DFT results

At the DFT (r2SCAN) level, Mg8Hg3RuS12 in P1 shows a bulk elastic modulus of 60 GPa.

According to r2SCAN+rVV10, B1 LaSe has a bulk elastic modulus of 76 GPa. As measured, it has a bulk modulus of 74 GPa.

According to DFT (PBEsol), Sc₂N in R3̄m has a bulk elastic modulus of 106 GPa.

According to DFT (r2SCAN), RbHf2N3 in I4/mmm has a bulk elastic modulus of 159 GPa.

According to r2SCAN+rVV10, Ag₂HgSiTeS₃ in Cm has a bulk elastic modulus of 50 GPa.

According to DFT (PBEsol), ZrNi₂Si₂ in I4/mmm has a bulk elastic modulus of 186 GPa.

At the DFT (r2SCAN) level, Cu₈NiGa₇O₁₆ in P1 shows a bulk elastic modulus of 100 GPa.

According to r2SCAN+rVV10, Li₄TiS₄ in I4̄2m has a bulk elastic modulus of 29 GPa.

At the DFT (r2SCAN) level, Mo₂RuB₂ in Pnnm shows a bulk elastic modulus of 319 GPa.

According to DFT (r2SCAN), ZrTe in P-6m2 has a bulk elastic modulus of 100 GPa.

According to DFT (r2SCAN), PbFCl-type LaSF has a bulk elastic modulus of 99 GPa.

According to r2SCAN+U, FeAs₃O₉ in Cc has a bulk elastic modulus of 49 GPa.

According to DFT (r2SCAN), MnPt5 in Cmmm has a bulk elastic modulus of 239 GPa.

According to r2SCAN+rVV10, LaScCu₄ in P6/mmm has a bulk elastic modulus of 89 GPa.

At the DFT (r2SCAN) level, Tl₃TaSe₂S₂ in Fmm2 shows a bulk elastic modulus of 23 GPa.

According to r2SCAN+rVV10, Pr₁₂Ni₆Sb in Im3̄ has a bulk elastic modulus of 49 GPa.

According to r2SCAN+rVV10, YZrSn in P4/nmm has a bulk elastic modulus of 81 GPa.

At the DFT (r2SCAN) level, L10 FeAu shows a bulk elastic modulus of 159 GPa.

According to DFT (r2SCAN), MnNb₃S₆ in P6₃22 has a bulk elastic modulus of 75 GPa.

According to r2SCAN+rVV10, Eu₃In in P6₃/mmc has a bulk elastic modulus of 27 GPa.

At the r2SCAN+rVV10 level, L-Mg₂NF shows a bulk elastic modulus of 115 GPa.

According to r2SCAN+D4, Sb4Te3 in R-3m has a bulk elastic modulus of 32 GPa.

At the r2SCAN+rVV10 level, Li₁₇Ag₃Sn₆ in P31m shows a bulk elastic modulus of 30 GPa.

At the r2SCAN+U level, Mg₂₄Ni₇FeO₃₂ in Pm3̄m shows a bulk elastic modulus of 177 GPa.

According to r2SCAN+U+rVV10, double perovskite Ba₂NiMoO₆ in Fm3̄m has a bulk elastic modulus of 150 GPa.

According to DFT (r2SCAN), SrCd2P2 in P-3m1 has a bulk elastic modulus of 59 GPa.

According to DFT (PBEsol), Ni₃In in P6₃/mmc has a bulk elastic modulus of 175 GPa.

According to DFT (r2SCAN), Al₁₅Ge₁₆O₄₅(BO₃) in P3 has a bulk elastic modulus of 139 GPa.

At the DFT (r2SCAN) level, BaSrCuSi in Amm2 shows a bulk elastic modulus of 30 GPa.

According to DFT (r2SCAN), Mg2SnSiN4 in I-42m has a bulk elastic modulus of 164 GPa.

At the DFT (r2SCAN) level, ordered Mg₀.₈Hg₀.₂S in Cmc2₁ shows a bulk elastic modulus of 59 GPa.

According to r2SCAN+U, CaCo3(P2O7)2 in P21/c has a bulk elastic modulus of 102 GPa.